Computed values

[DFT (LDA)] GaBP2 (R3m), under biaxial strain of +1.5% in the (10-10) plane: energy relative to the unstrained cell = 5.753 meV/atom, mean in-plane stress, positive in tension = 4.001 GPa
[SevenNet-0 (machine-learned potential)] WNi2 (Immm), under biaxial strain of +2% in the (001) plane: energy relative to the unstrained cell = 12.26 meV/atom, mean in-plane stress, positive in tension = 7.890 GPa